Calculated properties

Calculations on C8H5CuN2O2 (P2_1/c, No. 14) with hybrid DFT (HSE06) yield a calculated band gap of 1.88 eV.

Calculations on CaRh4Ga2Si (R-3m, No. 166) with DFT (r2SCAN) yield a states at the Fermi level of 0.29 per eV per atom.

With DFT (r2SCAN), we obtain for DyCo3P2 (Pmmn) an electrons per atom (filled shells, Dy 5d) of 2.5, a band centre from the Fermi level (filled shells, Dy 5d) of -3.48 eV, an electrons per atom (filled shells, Co 3d) of 7.9, a band centre from the Fermi level (filled shells, Co 3d) of -2.17 eV, an electrons per atom (filled shells, P 3p) of 3.7 and a band centre from the Fermi level (filled shells, P 3p) of -5.13 eV.

With DFT (r2SCAN), we obtain for La5Rh2Au5 (C2/m) a volume of 25.4 Å³/atom.

Calculations on VNi2Ru (I-4m2) with DFT (r2SCAN) yield a states at the Fermi level per eV per atom of its element (V 3d) of 0.82, a states at the Fermi level per eV per atom of its element (Ni 3d) of 0.99 and a states at the Fermi level per eV per atom of its element (Ru 4d) of 0.80.

With r2SCAN+rVV10 shifted to the HSE06 gap, we obtain for K2AsS3 (C2/m) an onset of direct absorption at 1 per μm of 3.10 eV, a calculated onset above band gap of 0.07 eV, an onset of direct absorption at 10 per μm of 3.25 eV, a direct absorption at 589 nm of 0.00 per μm and an efficiency of an ideal solar cell 0.5 μm thick by direct absorption of 3.2 %.

With DFT (r2SCAN), we obtain for Pd2Pt9In (P4/mmm, No. 123) a mean interband ε2 from 800 to 2500 nm of 73.

Calculations on Na3Bi (P-3c1, No. 165) with r2SCAN+rVV10 yield an electrons per atom (filled shells, Bi 6s) of 1.8, a band centre from the valence band top (filled shells, Bi 6s) of -9.61 eV, an electrons per atom (filled shells, Bi 6p) of 4.7 and a band centre from the valence band top (filled shells, Bi 6p) of -0.98 eV.